Calculated properties

Task: estimate the HSE06 hybrid DFT result for a sulfur–tin defect pair (SO–SnHf) in monoclinic HfO2 [No. 14] (charge -1, spin 1/2, on the O site with 3 Hf at a mean 2.08 Å, about C1 symmetry, nucleus: O with 2 Hf at 2.01 to 2.09 Å and 1 Sn at 2.04 Å, 2.04 Å from the atom with the most spin) (remark: this charge is never the stable one).
Answer: net p spin on the atom (in its PAW sphere) 0.029 electrons